Crystal; Symmetry; Case; Method; Remark; Result
In4Ga2AlP7; R3m; Cd substituting for In (site 3 of 4), 1 in 12; HSE06 hybrid DFT; -; calculated ε(lowest unoccupied) − ε(highest occupied) 0.000 eV
Hg5O4Cl2; Ibam; N substituting for O, 1 in 16; r2SCANh; -; "calculated width of the largest electronic gap close to E_F 1.300 eV; calculated ε(lowest unoccupied) − ε(highest occupied) 1.300 eV; net spin magnetisation per cell 1 μ_B; largest atomic spin magnetic moment 0.780 μ_B"
PtSSe; C2/m, monoclinic; 2D slab, layer number N = 1; BEEF-vdW; -; electron affinity χ 4.71 eV
NbWTi2C4; R-3m, rhombohedral; neutral V_Nb, 32-atom supercell, elemental reference states; r2SCAN meta-GGA; -; formation energy E_f 6.11 eV
AlB2-type TaB2; P6/mmm, hexagonal; vanadium dopant on a Ta site, on 1 of 8 sublattice sites; LAK; doubtful: it includes the strain energy of another functional's geometry; substitutional energy -0.35 eV
Sr2BiI; R-3m; (11-20) surface, 9.7 Å film; r2SCAN meta-GGA; -; surface formation energy 0.54 J/m2
LiSrBO3; P21/c; Ge substituting for B, 1 in 4; DFT (PBEsol); -; substitutional energy 4.55 eV
Co3Ni (11-20); R-3m, rhombohedral; 6.1 Å slab; vdW-DF-C09; -; "N(E) within ~0.2 eV of E_F 1.277 states/eV per atom; degree of spin polarisation around E_F -68.37 %; largest atomic spin magnetic moment 1.857 μ_B"
Ga2AlAs3; Cc, monoclinic; -; MACE-MPA-0 (machine-learned potential); -; "shear modulus (VRH average) 32.87 GPa; Young's modulus E in the Hill approximation 85.60 GPa; VRH Poisson's ratio 0.302; Vickers hardness (empirical model) 4.964 GPa; v_L (polycrystal) 5.031 km/s; aggregate shear-wave velocity V_S 2.680 km/s"
MnHfF6; R-3, rhombohedral; Ta_Hf, on 1 of 4 sublattice sites; DFT (PBEsol); -; largest atomic spin magnetic moment 4.367 μ_B
Pt4Ag5; I4/mmm, tetragonal; -; r2SCAN meta-GGA; -; "unit-cell edge length a 8.579 Å; cell parameter along the c axis 3.981 Å"
CuNbO3 (010); P-1, triclinic; 9.0 Å slab; r2SCAN meta-GGA; -; ionization energy 5.34 eV
Mg2ScZn (100); I4/mmm, tetragonal; 4.5 Å slab; HSE06 hybrid DFT; -; N(E) within ~0.2 eV of E_F 0.402 states/eV per atom
MgCdZnSe3; P3m1; neutral Zn vacancy, 54-atom cell, from the pure elements; DFT-LDA; doubtful: it includes the strain energy of another functional's geometry; formation energy E_f 3.26 eV
ScTiSnN (10-10); P63mc, hexagonal; 13.7 Å slab; HSEsol; -; work function φ 3.53 eV
Pb3SSe2; P-1, triclinic; As_Se (site 1 of 2), on 1 of 8 sublattice sites; r2SCAN meta-GGA; -; "calculated width of the largest electronic gap close to E_F 0.398 eV; calculated ε(lowest unoccupied) − ε(highest occupied) 0.000 eV"
Ta3Ru; Fm-3m, cubic; neutral Ta_Ru, Ru-rich limit, 32-atom supercell; PET-OMAD-S (machine-learned potential); -; formation energy E_f 0.69 eV
PbCdOCl2 (010); P21/c, monoclinic; 12.0 Å slab; r2SCAN meta-GGA; -; calculated smallest direct gap 3.846 eV
NaAuO2 (100); Cmcm, orthorhombic; 9.0 Å slab; DFT-LDA; -; electron affinity χ 4.34 eV
TaPt; -; (110)-oriented film, approximately 9 Å in thickness, {11-22}-oriented in the parent hexagonal frame, palladium in place of the outermost platinum; HSE06 hybrid DFT; -; calculated bandgap energy 0.00 eV
HfPt2Cu; I4/mmm, tetragonal; -; PET-MAD-S 1.6 (machine-learned potential); -; bulk elastic modulus 180 GPa
HfZr2Ti4N7; R3m, rhombohedral; B_N (site 7 of 7), 4.76% B doping; r2SCAN meta-GGA; -; "unit-cell edge length a 3.118 Å; cell parameter along the c axis 53.08 Å; mean dopant-site bond length (CN = 6) 2.201 Å; relative change in volume per atom 0.862 %"
CoPt7; Fm-3m, cubic; Cu_Co, on 1 of 4 sublattice sites; r2SCAN meta-GGA; -; "unit-cell edge length a 7.816 Å; mean dopant-site bond length (CN = 12) 2.770 Å; relative change in volume per atom -0.163 %"
Cs3IrF6; C2/m, monoclinic; -; DFT (PBEsol); -; lowest ω_opt(Γ) (< 0 if imaginary) 45.22 cm⁻¹